Calculated properties

tetragonal BeLi2PCl (space group P4/nmm, No. 129), temperature: 300 | Boltzmann equation in PET-MAD, on a structure that the potential relaxed and DFT didn't | share of the lattice thermal conductivity that is tunnelling between modes at 300 K by the Boltzmann equation in a learned potential 15 % | share of the heat-carrying phonons' scattering that is by four-phonon collisions at 300 K by the Boltzmann equation in a learned potential 19 % | free path beyond which half of the heat is carried at 300 K by the Boltzmann equation in a learned potential 6.3 nm
Ba3TiSiSe7 (space group P63), temperature: 300 | Boltzmann equation in PET-MAD, on a structure that the potential relaxed and DFT didn't | share of the lattice thermal conductivity that is tunnelling between modes at 300 K by the Boltzmann equation in a learned potential 29 % | share of the heat-carrying phonons' scattering that is by four-phonon collisions at 300 K by the Boltzmann equation in a learned potential 10 % | free path beyond which half of the heat is carried at 300 K by the Boltzmann equation in a learned potential 4.4 nm | lattice thermal conductivity along a at 300 K by the Boltzmann equation in a learned potential 0.41 W/(m K) | lattice thermal conductivity along b at 300 K by the Boltzmann equation in a learned potential 0.41 W/(m K) | lattice thermal conductivity along c at 300 K by the Boltzmann equation in a learned potential 0.88 W/(m K)
trigonal LuLi3P2 (space group P-3m1, No. 164), temperature: 300 | Boltzmann equation in PET-MAD, on a structure that the potential relaxed and DFT didn't | share of the lattice thermal conductivity that is tunnelling between modes at 300 K by the Boltzmann equation in a learned potential 7 % | share of the heat-carrying phonons' scattering that is by four-phonon collisions at 300 K by the Boltzmann equation in a learned potential 10 % | free path beyond which half of the heat is carried at 300 K by the Boltzmann equation in a learned potential 45.6 nm
GaTaO4 (space group P2/c), temperature: 300 | Boltzmann equation in PET-MAD, on a structure that the potential relaxed and DFT didn't | share of the lattice thermal conductivity that is tunnelling between modes at 300 K by the Boltzmann equation in a learned potential 5 % | share of the heat-carrying phonons' scattering that is by four-phonon collisions at 300 K by the Boltzmann equation in a learned potential 4 % | free path beyond which half of the heat is carried at 300 K by the Boltzmann equation in a learned potential 33.2 nm | lattice thermal conductivity along a at 300 K by the Boltzmann equation in a learned potential 10.31 W/(m K) | lattice thermal conductivity along b at 300 K by the Boltzmann equation in a learned potential 7.22 W/(m K) | lattice thermal conductivity along c at 300 K by the Boltzmann equation in a learned potential 11.58 W/(m K)
Bi2CdS3Cl2 (space group C2/m), temperature: 300 | Boltzmann equation in PET-MAD, on a structure that the potential relaxed and DFT didn't | share of the lattice thermal conductivity that is tunnelling between modes at 300 K by the Boltzmann equation in a learned potential 27 % | share of the heat-carrying phonons' scattering that is by four-phonon collisions at 300 K by the Boltzmann equation in a learned potential 17 % | free path beyond which half of the heat is carried at 300 K by the Boltzmann equation in a learned potential 4.5 nm
trigonal HfLi2Sb2 (space group P-3m1, No. 164), temperature: 300, grain: 50 | Boltzmann equation in PET-MAD, on a structure that the potential relaxed and DFT didn't | share of the lattice thermal conductivity that is tunnelling between modes at 300 K by the Boltzmann equation in a learned potential 2 % | share of the heat-carrying phonons' scattering that is by four-phonon collisions at 300 K by the Boltzmann equation in a learned potential 11 % | free path beyond which half of the heat is carried at 300 K by the Boltzmann equation in a learned potential 82.7 nm | mean lattice thermal conductivity in grains of 50 nm at 300 K by the Boltzmann equation in a learned potential 1.59 W/(m K)
TiPN3 (space group Cc), temperature: 300 | Boltzmann equation in PET-MAD, on a structure that the potential relaxed and DFT didn't | share of the lattice thermal conductivity that is tunnelling between modes at 300 K by the Boltzmann equation in a learned potential 3 % | share of the heat-carrying phonons' scattering that is by four-phonon collisions at 300 K by the Boltzmann equation in a learned potential 6 % | free path beyond which half of the heat is carried at 300 K by the Boltzmann equation in a learned potential 34.3 nm
delafossite CuCoO2 (space group R-3m), temperature: 300, grain: 20 | Boltzmann equation in PET-MAD, on a structure that the potential relaxed and DFT didn't | share of the lattice thermal conductivity that is tunnelling between modes at 300 K by the Boltzmann equation in a learned potential 0.0 % | share of the heat-carrying phonons' scattering that is by four-phonon collisions at 300 K by the Boltzmann equation in a learned potential 11 % | free path beyond which half of the heat is carried at 300 K by the Boltzmann equation in a learned potential 135.8 nm | mean lattice thermal conductivity in grains of 20 nm at 300 K by the Boltzmann equation in a learned potential 18.38 W/(m K)
scheelite-type WBaO4 (space group I4_1/a, No. 88), temperature: 300 | Boltzmann equation in PET-MAD, on a structure that the potential relaxed and DFT didn't | share of the lattice thermal conductivity that is tunnelling between modes at 300 K by the Boltzmann equation in a learned potential 9 % | share of the heat-carrying phonons' scattering that is by four-phonon collisions at 300 K by the Boltzmann equation in a learned potential 12 % | free path beyond which half of the heat is carried at 300 K by the Boltzmann equation in a learned potential 18.6 nm
hexagonal BaKSb (space group P6_3/mmc, No. 194), temperature: 300 | Boltzmann equation in PET-MAD, on a structure that the potential relaxed and DFT didn't | share of the lattice thermal conductivity that is tunnelling between modes at 300 K by the Boltzmann equation in a learned potential 11 % | share of the heat-carrying phonons' scattering that is by four-phonon collisions at 300 K by the Boltzmann equation in a learned potential 13 % | free path beyond which half of the heat is carried at 300 K by the Boltzmann equation in a learned potential 8.7 nm
ZnReN3 (space group Cc), temperature: 300, grain: 50 | Boltzmann equation in PET-MAD, on a structure that the potential relaxed and DFT didn't | share of the lattice thermal conductivity that is tunnelling between modes at 300 K by the Boltzmann equation in a learned potential 2 % | share of the heat-carrying phonons' scattering that is by four-phonon collisions at 300 K by the Boltzmann equation in a learned potential 14 % | free path beyond which half of the heat is carried at 300 K by the Boltzmann equation in a learned potential 40.2 nm | mean lattice thermal conductivity in grains of 50 nm at 300 K by the Boltzmann equation in a learned potential 2.71 W/(m K)
orthorhombic CuK2P (space group Cmcm, No. 63), temperature: 300 | Boltzmann equation in PET-MAD, on a structure that the potential relaxed and DFT didn't | share of the lattice thermal conductivity that is tunnelling between modes at 300 K by the Boltzmann equation in a learned potential 15 % | share of the heat-carrying phonons' scattering that is by four-phonon collisions at 300 K by the Boltzmann equation in a learned potential 17 % | free path beyond which half of the heat is carried at 300 K by the Boltzmann equation in a learned potential 6.9 nm
rhombohedral PtMgO3 (space group R-3, No. 148), temperature: 300, grain: 20 | Boltzmann equation in PET-MAD, on a structure that the potential relaxed and DFT didn't | share of the lattice thermal conductivity that is tunnelling between modes at 300 K by the Boltzmann equation in a learned potential 1 % | share of the heat-carrying phonons' scattering that is by four-phonon collisions at 300 K by the Boltzmann equation in a learned potential 4 % | free path beyond which half of the heat is carried at 300 K by the Boltzmann equation in a learned potential 61.0 nm | mean lattice thermal conductivity in grains of 20 nm at 300 K by the Boltzmann equation in a learned potential 5.39 W/(m K)
orthorhombic Nb2MgO4 (space group Pmma, No. 51), temperature: 300 | Boltzmann equation in PET-MAD, on a structure that the potential relaxed and DFT didn't | share of the lattice thermal conductivity that is tunnelling between modes at 300 K by the Boltzmann equation in a learned potential 1 % | share of the heat-carrying phonons' scattering that is by four-phonon collisions at 300 K by the Boltzmann equation in a learned potential 3 % | free path beyond which half of the heat is carried at 300 K by the Boltzmann equation in a learned potential 38.0 nm
RbSrAs (space group Pnma), temperature: 300 | Boltzmann equation in PET-MAD, on a structure that the potential relaxed and DFT didn't | share of the lattice thermal conductivity that is tunnelling between modes at 300 K by the Boltzmann equation in a learned potential 10 % | share of the heat-carrying phonons' scattering that is by four-phonon collisions at 300 K by the Boltzmann equation in a learned potential 11 % | free path beyond which half of the heat is carried at 300 K by the Boltzmann equation in a learned potential 13.1 nm
orthorhombic MgCaSi (space group Pnma, No. 62), temperature: 300 | Boltzmann equation in PET-MAD, on a structure that the potential relaxed and DFT didn't | share of the lattice thermal conductivity that is tunnelling between modes at 300 K by the Boltzmann equation in a learned potential 4 % | share of the heat-carrying phonons' scattering that is by four-phonon collisions at 300 K by the Boltzmann equation in a learned potential 7 % | free path beyond which half of the heat is carried at 300 K by the Boltzmann equation in a learned potential 24.0 nm
orthorhombic In2BaTe4 (space group Cccm, No. 66), temperature: 300 | Boltzmann equation in PET-MAD, on a structure that the potential relaxed and DFT didn't | share of the lattice thermal conductivity that is tunnelling between modes at 300 K by the Boltzmann equation in a learned potential 6 % | share of the heat-carrying phonons' scattering that is by four-phonon collisions at 300 K by the Boltzmann equation in a learned potential 9 % | free path beyond which half of the heat is carried at 300 K by the Boltzmann equation in a learned potential 22.8 nm
NaYGe (space group F-43m), temperature: 300, grain: 50 | Boltzmann equation in PET-MAD, on a structure that the potential relaxed and DFT didn't | share of the lattice thermal conductivity that is tunnelling between modes at 300 K by the Boltzmann equation in a learned potential 1 % | share of the heat-carrying phonons' scattering that is by four-phonon collisions at 300 K by the Boltzmann equation in a learned potential 4 % | free path beyond which half of the heat is carried at 300 K by the Boltzmann equation in a learned potential 54.3 nm | mean lattice thermal conductivity in grains of 50 nm at 300 K by the Boltzmann equation in a learned potential 4.75 W/(m K)
monoclinic Cu8LaSr3P15 (space group C2/c, No. 15), temperature: 300 | Boltzmann equation in PET-MAD, on a structure that the potential relaxed and DFT didn't | share of the lattice thermal conductivity that is tunnelling between modes at 300 K by the Boltzmann equation in a learned potential 25 % | share of the heat-carrying phonons' scattering that is by four-phonon collisions at 300 K by the Boltzmann equation in a learned potential 20 % | free path beyond which half of the heat is carried at 300 K by the Boltzmann equation in a learned potential 26.1 nm
tetragonal PbCs2Te5 (space group I4/mcm, No. 140), temperature: 300 | Boltzmann equation in PET-MAD, on a structure that the potential relaxed and DFT didn't | share of the lattice thermal conductivity that is tunnelling between modes at 300 K by the Boltzmann equation in a learned potential 29 % | share of the heat-carrying phonons' scattering that is by four-phonon collisions at 300 K by the Boltzmann equation in a learned potential 12 % | free path beyond which half of the heat is carried at 300 K by the Boltzmann equation in a learned potential 8.1 nm
hexagonal Ga2CuCa2As3 (space group P-6m2, No. 187), temperature: 300 | Boltzmann equation in PET-MAD, on a structure that the potential relaxed and DFT didn't | share of the lattice thermal conductivity that is tunnelling between modes at 300 K by the Boltzmann equation in a learned potential 2 % | share of the heat-carrying phonons' scattering that is by four-phonon collisions at 300 K by the Boltzmann equation in a learned potential 6 % | free path beyond which half of the heat is carried at 300 K by the Boltzmann equation in a learned potential 22.6 nm
monoclinic Cu3Li2KN2 (space group C2, No. 5), temperature: 300 | Boltzmann equation in PET-MAD, on a structure that the potential relaxed and DFT didn't | share of the lattice thermal conductivity that is tunnelling between modes at 300 K by the Boltzmann equation in a learned potential 8 % | share of the heat-carrying phonons' scattering that is by four-phonon collisions at 300 K by the Boltzmann equation in a learned potential 15 % | free path beyond which half of the heat is carried at 300 K by the Boltzmann equation in a learned potential 11.8 nm
tetragonal GaCuGe2P4 (space group I-4, No. 82), temperature: 300 | Boltzmann equation in PET-MAD, on a structure that the potential relaxed and DFT didn't | share of the lattice thermal conductivity that is tunnelling between modes at 300 K by the Boltzmann equation in a learned potential 0.0 % | share of the heat-carrying phonons' scattering that is by four-phonon collisions at 300 K by the Boltzmann equation in a learned potential 12 % | free path beyond which half of the heat is carried at 300 K by the Boltzmann equation in a learned potential 335.8 nm
rhombohedral TaAgB2O6 (space group R-3, No. 148), temperature: 300 | Boltzmann equation in PET-MAD, on a structure that the potential relaxed and DFT didn't | share of the lattice thermal conductivity that is tunnelling between modes at 300 K by the Boltzmann equation in a learned potential 6 % | share of the heat-carrying phonons' scattering that is by four-phonon collisions at 300 K by the Boltzmann equation in a learned potential 17 % | free path beyond which half of the heat is carried at 300 K by the Boltzmann equation in a learned potential 11.3 nm | lattice thermal conductivity along a at 300 K by the Boltzmann equation in a learned potential 4.69 W/(m K) | lattice thermal conductivity along b at 300 K by the Boltzmann equation in a learned potential 4.69 W/(m K) | lattice thermal conductivity along c at 300 K by the Boltzmann equation in a learned potential 2.02 W/(m K)